## tetragonal Nb4N3, Sc dopant on a Nb site (ScNb) (4-fold site), sublattice concentration 1/20
r2SCAN meta-GGA results
lattice constant a: 4.397 Å
lattice constant c: 8.644 Å
mean distance from the doped site to its 4 nearest neighbours: 2.185 Å
change in volume per atom: 0.398 %

## Ti7HfN4 (#44)
MACE-MPA-0 (machine-learned potential) results
remark: without LO-TO splitting
highest zone-center phonon: 572 cm⁻¹

## Ir7Mn (#139), Mo dopant on a Mn site (MoMn), sublattice concentration 1/4
SevenNet-l3i5 (machine-learned potential) results
substitution energy: -0.39 eV

## Sr2Te3Se3 (#8)
B3LYP results
remark: doubtful: it includes the strain energy of another functional's geometry
energy of mixing from SrTe3 and SrSe3 in the P-421m structure: -28.62 meV/atom